Computed values

compound; symmetry; theory; computed band gap [eV]
RbKSn2O3; R-3m; DFT-PBE; 1.0